DFT results

Crystal  Method  Remark  Result
Ta(110) [Im-3m] on Ga2O3(100) [C2/m]  r2SCAN+rVV10  this method failed a lab check: work of separation  ideal work of separation 2.25 J/m^2
I4/mmm In(101) on I-42d AgInSe2(110)  r2SCAN+rVV10  this method failed a lab check: work of separation  ideal work of separation 0.694 J/m^2
I4/mmm In(101) on P-6m2 TaN(11-20), fit 2  r2SCAN+rVV10  -  ideal work of separation 2.29 J/m^2; minimum distance across the interface d_min 2.27 Å; contact potential difference Φ(In) − Φ(TaN) -0.715 eV
RbLuSe2(11-20) [R-3m] on Ge(110) [Fd-3m]  r2SCAN+rVV10  -  ideal work of separation 0.897 J/m^2; minimum distance across the interface d_min 2.47 Å; interface dipole -1.51 eV
AgCoO2(10-10) [P63/mmc] on SiGe(110) [F-43m]  r2SCAN+rVV10  -  ideal work of separation 1.79 J/m^2; minimum distance across the interface d_min 1.70 Å; interface dipole 0.175 eV
Ag(111) [Fm-3m] on YAlO3(110) [Pnma], coincidence cell 3  r2SCAN+rVV10  this method failed a lab check: work of separation  ideal work of separation 0.688 J/m^2
MgF2(100) [P42/mnm] on BaTiO3(100) [P4mm]  r2SCAN+rVV10  -  ideal work of separation 0.639 J/m^2; minimum distance across the interface d_min 1.96 Å; interface dipole 0.639 eV
R-3m PdCoO2(01-12) on P4mm BaTiO3(110)  r2SCAN+rVV10  this method failed a lab check: work of separation  ideal work of separation 0.923 J/m^2